Computed values

crystal, space group, functional, "electron λ_mfp (300 K, r2SCAN, any SOC correction applied) [nm]", "phonon-limited electrical resistivity at room temperature (r2SCAN, including any spin-orbit correction) [micro-ohm cm]", "300 K resistivity of 8-nm-wide square nanowires from r2SCAN, corrected for spin-orbit interaction where applicable [micro-ohm cm]", "electron Drude lifetime τ_D at room temperature from r2SCAN, with spin–orbit correction if any [fs]", resistivity anisotropy ρ_max/ρ_min, phonon-limited electrical resistivity at room temperature in the lowest-resistivity direction [micro-ohm cm]
orthorhombic KBaCu2Sb2, No. 58, "the Boltzmann equation for a metal (on r2SCAN's electron-phonon coupling, with PBEsol's spin-orbit correction)", 17.6, 21.41, 26.9, 22.4, 306.78, 13.94